* clean RuAl(110), surface Ru atom (bonded to 6 Al and 4 Ru, and to C and Ga of the adsorbate; 0.2 Å above the adsorbate-free surface's top heavy atom) beside intact adsorbed GaEt3, surface coverage 1.00 nm⁻²: r²SCAN ΔSCF on r²SCAN+rVV10 geometries (remark: its lab check passed, but had no case like this; partly dissociated, with a bond stretched by over 18%; at best metastable, as a reacted form is lower) Ru 3d5/2 chemical shift referenced to the substrate's own Ru 3d5/2 line 0.27 eV, Ru 3d5/2 initial-state shift vs. the substrate line 0.26 eV, ΔBE_final(Ru 3d5/2) vs. substrate peak 0.01 eV